Formula; Case; Method; Result
diamond (carbon); (C(i) + As(C)) complex, charge +2, spin 1/2, about Cs symmetry, nucleus: C with 4 C at 1.35 to 1.55 Å, 2.3 Å from the atom with the most spin; DD-PBE0 on HSE06 geometries; "carbon-13 contact hyperfine coupling 34.3 MHz; axial component b of the carbon-13 hyperfine tensor (A∥ = a + 2b) 3.53 MHz; Voronoi spin population of the atom 0.022 electrons"
4H-silicon carbide; (V(Si) + S(C)) complex, 4H polytype, charge 0, spin 1, on the hexagonal site of C and the hexagonal site of Si, about Cs symmetry, nucleus: C with 4 Si at 1.88 to 1.90 Å, 2.95 Å from the atom with the most spin, mean of 2 alike; HSE06; "carbon-13 contact hyperfine coupling 7.21 MHz; axial component b of the carbon-13 hyperfine tensor (A∥ = a + 2b) 2.39 MHz; Voronoi spin population of the atom 0.041 electrons; site-projected net spin of s character (PAW sphere) 0.003 electrons; p-orbital spin population in the atom's PAW sphere 0.025 electrons"